[r²SCAN] AsMn2Pd4 [I4/mmm, no. 139]: spin polarisation of the current, negative for the minority spin = 0.0 %, lowest plasma frequency of any direction = 2.52 eV, highest plasma frequency of any direction = 3.63 eV, resistivity times mean free path = 26.4 10⁻¹⁶ Ω m², resistivity times mean free path, along the best axis = 22.2 10⁻¹⁶ Ω m², resistivity times mean free path, along the worst axis = 42.4 10⁻¹⁶ Ω m²
[r²SCAN] Os2TiAl [Fm-3m]: spin polarisation of the current, negative for the minority spin = 0.0 %, lowest plasma frequency of any direction = 4.80 eV, highest plasma frequency of any direction = 4.80 eV, resistivity times mean free path = 9.9 10⁻¹⁶ Ω m², resistivity times mean free path, along the best axis = 9.9 10⁻¹⁶ Ω m², resistivity times mean free path, along the worst axis = 9.9 10⁻¹⁶ Ω m²